* Na$_2$ZnGeO$_4$ (space group Pc, No. 7): DFT (r2SCAN) (remark: signs depend on the cell's orientation) piezoelectric tensor component e$_{31}$ 0.04 C/m2, piezoelectric tensor component e$_{32}$ -0.02 C/m2, piezoelectric tensor component e$_{33}$ -0.02 C/m2, piezoelectric tensor component e$_{35}$ -0.31 C/m2
* BaCrSeO$_6$ (space group C2, No. 5): r2SCAN and HSE06 (remark: signs depend on the cell's orientation) piezoelectric tensor component e$_{14}$ 0.09 C/m2, piezoelectric tensor component e$_{16}$ 0.58 C/m2, piezoelectric tensor component e$_{21}$ 0.09 C/m2, piezoelectric tensor component e$_{22}$ 0.31 C/m2, piezoelectric tensor component e$_{23}$ 0.18 C/m2, piezoelectric tensor component e$_{25}$ -0.05 C/m2
* Ba$_3$NbO$_6$ (space group P1, No. 1): r2SCAN and HSE06 (remark: signs depend on the cell's orientation) piezoelectric tensor component e$_{31}$ 0.04 C/m2, piezoelectric tensor component e$_{32}$ -0.12 C/m2, piezoelectric tensor component e$_{33}$ -0.17 C/m2, piezoelectric tensor component e$_{34}$ -0.15 C/m2, piezoelectric tensor component e$_{35}$ 0.05 C/m2, piezoelectric tensor component e$_{36}$ 0.06 C/m2
* ZnInPS (space group R3m, No. 160): DFT (r2SCAN) (remark: signs depend on the cell's orientation) piezoelectric tensor component e$_{15}$ 0.01 C/m2, piezoelectric tensor component e$_{22}$ 0.05 C/m2, piezoelectric tensor component e$_{31}$ 0.07 C/m2, piezoelectric tensor component e$_{33}$ 0.11 C/m2
* TiFeRuSi (space group F-43m, No. 216): DFT (r2SCAN) (remark: signs depend on the cell's orientation) piezoelectric tensor component e$_{14}$ 0.02 C/m2
* stannite Cu$_2$HgGeS$_4$: DFT (r2SCAN) (remark: signs depend on the cell's orientation) piezoelectric tensor component e$_{14}$ -0.50 C/m2, piezoelectric tensor component e$_{36}$ -0.13 C/m2
* Cr$_3$W(PO$_4$)$_6$ (space group P1, No. 1): r2SCAN+U and HSE06 (remark: signs depend on the cell's orientation) piezoelectric tensor component e$_{31}$ -0.36 C/m2, piezoelectric tensor component e$_{32}$ 0.11 C/m2, piezoelectric tensor component e$_{33}$ 0.05 C/m2, piezoelectric tensor component e$_{34}$ 0.16 C/m2, piezoelectric tensor component e$_{35}$ 0.19 C/m2, piezoelectric tensor component e$_{36}$ -0.02 C/m2
* Ag$_2$Al$_2$TeSe$_3$ (space group C2, No. 5): r2SCAN+rVV10 and r2SCAN (remark: signs depend on the cell's orientation) piezoelectric tensor component e$_{34}$ -0.16 C/m2, piezoelectric tensor component e$_{36}$ -0.17 C/m2
* Sm4O4Se3 (space group Amm2): DFT (r2SCAN) (remark: signs depend on the cell's orientation) piezoelectric tensor component e$_{15}$ 1.35 C/m2, piezoelectric tensor component e$_{24}$ -0.04 C/m2, piezoelectric tensor component e$_{31}$ 0.16 C/m2, piezoelectric tensor component e$_{32}$ -0.08 C/m2, piezoelectric tensor component e$_{33}$ 0.03 C/m2
* RbGa$_3$(SeO$_3$)$_2$F$_6$ (space group P6$_3$mc, No. 186): DFT (r2SCAN) (remark: signs depend on the cell's orientation) piezoelectric tensor component e$_{15}$ 0.17 C/m2, piezoelectric tensor component e$_{31}$ 0.16 C/m2, piezoelectric tensor component e$_{33}$ 0.11 C/m2
* Ba$_7$Nb$_3$O$_{15}$ (space group P1, No. 1): r2SCAN and HSE06 (remark: signs depend on the cell's orientation) piezoelectric tensor component e$_{31}$ -0.13 C/m2, piezoelectric tensor component e$_{32}$ 0.00 C/m2, piezoelectric tensor component e$_{33}$ -0.12 C/m2, piezoelectric tensor component e$_{34}$ -0.03 C/m2, piezoelectric tensor component e$_{35}$ -0.07 C/m2, piezoelectric tensor component e$_{36}$ 0.04 C/m2
* Ag$_2$GeTe$_3$ (space group Cmc2$_1$, No. 36): r2SCAN+rVV10 and r2SCAN (remark: signs depend on the cell's orientation) piezoelectric tensor component e$_{15}$ -0.01 C/m2, piezoelectric tensor component e$_{24}$ 0.01 C/m2, piezoelectric tensor component e$_{31}$ 0.01 C/m2, piezoelectric tensor component e$_{32}$ -0.20 C/m2, piezoelectric tensor component e$_{33}$ -0.16 C/m2
* Bi$_2$MgTiO$_6$ (bismuth magnesium titanate) (space group P1, No. 1): DFT (r2SCAN) (remark: signs depend on the cell's orientation) piezoelectric tensor component e$_{31}$ -0.03 C/m2, piezoelectric tensor component e$_{32}$ -0.15 C/m2, piezoelectric tensor component e$_{33}$ 1.69 C/m2, piezoelectric tensor component e$_{34}$ -0.37 C/m2, piezoelectric tensor component e$_{35}$ 0.59 C/m2, piezoelectric tensor component e$_{36}$ -0.10 C/m2
* K$_2$ZnP$_4$O$_{12}$ (space group Cc, No. 9): DFT (r2SCAN) (remark: signs depend on the cell's orientation) piezoelectric tensor component e$_{11}$ -0.01 C/m2, piezoelectric tensor component e$_{12}$ 0.05 C/m2, piezoelectric tensor component e$_{13}$ 0.11 C/m2, piezoelectric tensor component e$_{15}$ -0.01 C/m2, piezoelectric tensor component e$_{24}$ 0.06 C/m2, piezoelectric tensor component e$_{26}$ -0.11 C/m2
* chalcopyrite MgSnSb$_2$: r2SCAN+rVV10 and r2SCAN (remark: signs depend on the cell's orientation) piezoelectric tensor component e$_{14}$ 0.04 C/m2, piezoelectric tensor component e$_{36}$ -0.01 C/m2
* Ti$_2$VO$_3$(PO$_4$) (space group P1, No. 1): r2SCAN+U and HSE06 (remark: signs depend on the cell's orientation) piezoelectric tensor component e$_{11}$ 0.07 C/m2, piezoelectric tensor component e$_{12}$ -0.16 C/m2, piezoelectric tensor component e$_{13}$ 0.08 C/m2, piezoelectric tensor component e$_{14}$ -0.23 C/m2, piezoelectric tensor component e$_{15}$ 0.41 C/m2, piezoelectric tensor component e$_{16}$ 0.34 C/m2
* Na$_2$BaSi$_2$O$_6$ (space group P2$_1$, No. 4): DFT (r2SCAN) (remark: signs depend on the cell's orientation) piezoelectric tensor component e$_{14}$ 0.01 C/m2, piezoelectric tensor component e$_{16}$ 0.19 C/m2, piezoelectric tensor component e$_{21}$ 0.20 C/m2, piezoelectric tensor component e$_{22}$ -0.06 C/m2, piezoelectric tensor component e$_{23}$ -0.03 C/m2, piezoelectric tensor component e$_{25}$ 0.03 C/m2
* Zn$_2$Sn$_2$SbP$_3$ (space group C2, No. 5): r2SCAN+rVV10 and r2SCAN (remark: signs depend on the cell's orientation) piezoelectric tensor component e$_{14}$ 0.01 C/m2, piezoelectric tensor component e$_{16}$ -0.03 C/m2, piezoelectric tensor component e$_{21}$ -0.06 C/m2, piezoelectric tensor component e$_{22}$ 0.00 C/m2, piezoelectric tensor component e$_{23}$ 0.00 C/m2, piezoelectric tensor component e$_{25}$ 0.04 C/m2
* CuGa2AsS2 (space group I-4m2): DFT (r2SCAN) (remark: signs depend on the cell's orientation) piezoelectric tensor component e$_{15}$ 0.00 C/m2, piezoelectric tensor component e$_{31}$ -0.08 C/m2
* Li$_2$VO$_2$(PO$_4$) (space group Pna2$_1$, No. 33): DFT (r2SCAN) (remark: signs depend on the cell's orientation) piezoelectric tensor component e$_{15}$ 0.07 C/m2, piezoelectric tensor component e$_{24}$ 0.48 C/m2, piezoelectric tensor component e$_{31}$ 0.15 C/m2, piezoelectric tensor component e$_{32}$ 0.33 C/m2, piezoelectric tensor component e$_{33}$ 0.05 C/m2
* ZnS (zinc sulfide) (space group P3m1, No. 156): DFT (r2SCAN) (remark: signs depend on the cell's orientation) piezoelectric tensor component e$_{15}$ -0.08 C/m2, piezoelectric tensor component e$_{22}$ -0.08 C/m2, piezoelectric tensor component e$_{31}$ -0.09 C/m2, piezoelectric tensor component e$_{33}$ 0.16 C/m2
* In$_7$GaP$_8$ (space group F-43m, No. 216): r2SCAN+rVV10 and r2SCAN (remark: signs depend on the cell's orientation) piezoelectric tensor component e$_{14}$ -0.02 C/m2
* Na$_3$Y$_3$(BO$_3$)$_4$ (space group P6$_3$mc, No. 186): DFT (r2SCAN) (remark: signs depend on the cell's orientation) piezoelectric tensor component e$_{15}$ -0.01 C/m2, piezoelectric tensor component e$_{31}$ 0.01 C/m2, piezoelectric tensor component e$_{33}$ 0.65 C/m2
* Al$_9$CrO$_{12}$(BO$_3$)$_2$ (space group P1, No. 1): r2SCAN+U and HSE06 (remark: signs depend on the cell's orientation) piezoelectric tensor component e$_{31}$ 0.05 C/m2, piezoelectric tensor component e$_{32}$ 0.01 C/m2, piezoelectric tensor component e$_{33}$ -0.03 C/m2, piezoelectric tensor component e$_{34}$ 0.11 C/m2, piezoelectric tensor component e$_{35}$ 0.03 C/m2, piezoelectric tensor component e$_{36}$ 0.00 C/m2
* Sr$_2$MgBiSb (space group Cmc2$_1$, No. 36): r2SCAN+rVV10 and r2SCAN (remark: signs depend on the cell's orientation) piezoelectric tensor component e$_{15}$ -0.04 C/m2, piezoelectric tensor component e$_{24}$ -0.18 C/m2, piezoelectric tensor component e$_{31}$ 0.01 C/m2, piezoelectric tensor component e$_{32}$ -0.45 C/m2, piezoelectric tensor component e$_{33}$ 0.73 C/m2
* KPrSiSe$_4$ (space group P2$_1$, No. 4): r2SCAN+rVV10 and r2SCAN (remark: signs depend on the cell's orientation) piezoelectric tensor component e$_{34}$ -0.04 C/m2, piezoelectric tensor component e$_{36}$ 0.04 C/m2
* Ba$_2$LaInSe$_5$ (space group Cmc2$_1$, No. 36): r2SCAN+rVV10 and r2SCAN (remark: signs depend on the cell's orientation) piezoelectric tensor component e$_{15}$ 0.05 C/m2, piezoelectric tensor component e$_{24}$ 0.18 C/m2, piezoelectric tensor component e$_{31}$ -0.02 C/m2, piezoelectric tensor component e$_{32}$ 0.25 C/m2, piezoelectric tensor component e$_{33}$ -0.09 C/m2
* Cd$_5$OS$_4$ (space group I-4m2, No. 119): DFT (r2SCAN) (remark: signs depend on the cell's orientation) piezoelectric tensor component e$_{15}$ -0.43 C/m2, piezoelectric tensor component e$_{31}$ -0.43 C/m2
* HgZnS$_2$ (space group Pmn2$_1$, No. 31): DFT (r2SCAN) (remark: signs depend on the cell's orientation) piezoelectric tensor component e$_{15}$ 0.36 C/m2, piezoelectric tensor component e$_{24}$ -0.44 C/m2, piezoelectric tensor component e$_{31}$ 0.41 C/m2, piezoelectric tensor component e$_{32}$ -0.29 C/m2, piezoelectric tensor component e$_{33}$ 0.03 C/m2
* Na$_2$ZnSiO$_4$ (sodium zinc orthosilicate) (space group Pc, No. 7): DFT (r2SCAN) (remark: signs depend on the cell's orientation) piezoelectric tensor component e$_{31}$ 0.05 C/m2, piezoelectric tensor component e$_{32}$ -0.01 C/m2, piezoelectric tensor component e$_{33}$ -0.01 C/m2, piezoelectric tensor component e$_{35}$ 0.33 C/m2
* GaZrMoO$_6$ (space group P4$_2$nm, No. 102): r2SCAN+U and HSE06 (remark: signs depend on the cell's orientation) piezoelectric tensor component e$_{15}$ -2.90 C/m2, piezoelectric tensor component e$_{31}$ 0.01 C/m2, piezoelectric tensor component e$_{33}$ 0.96 C/m2
* MgCd$_3$S$_4$ (space group P-43m, No. 215): r2SCAN+rVV10 and r2SCAN (remark: signs depend on the cell's orientation) piezoelectric tensor component e$_{14}$ 0.34 C/m2